First-principles data

Crystal, Space group, Case, Theory, E_surf with the bulk solid and H₂ molecules as reference states [J/m^2]
orthorhombic ordered Si₀.₅Ge₀.₅(001) surface, No. 62, H-capped slab of thickness 10.3 Å, DFT-PBE, 0.210
diamond cubic Si, Fd-3m, "(110) surface, 3.9 Å film, hydrogen-capped", MACE-MPA-0 (machine-learned potential), -0.018
Ge-I(311) surface, -, H-capped slab of thickness 7.0 Å, DFT-PBEsol, 0.511
3C-SiC(110) surface, No. 216, H-capped slab of thickness 7.7 Å, DFT-PBEsol, -0.044